First-principles data

Formula; Functional; Remark; Segregation energy from its most stable site in bulk Cu (negative if bound) [eV]
Mg diffusion along the Σ3(112)[11̄0] symmetric tilt GB in fcc Cu; r2SCAN meta-GGA; this method missed its lab check; -0.33